compound, symmetry, method, result
NiTeO4, P21/c, HSE06, volume per atom 10.9 Å^3/atom
B31AsN32, Imm2, HSE06+D3, calculated E_gap with SO coupling 1.46 eV; D_calc 2.48 g/cm3; decomposition energy (negative if stable) 144 meV atom⁻¹